DFT results

Calculations on FeScSe3 (P-1) with r²SCAN+rVV10 yield a cell volume per atom of 24.0 Å³ per atom.

Calculations on hexagonal ZrW2O7 (P63mc, No. 186) with r²SCAN+rVV10 yield a formation energy per atom of -2.47 eV atom⁻¹.

With r²SCAN, we obtain for Ca3Ag4Si3 (Cmcm) a total magnetic moment per atom of 0.00 μ_B/atom.

Calculations on monoclinic K4Fe3GaO8 (P21/c, No. 14) with r²SCAN+U yield a B_0 of 59 GPa.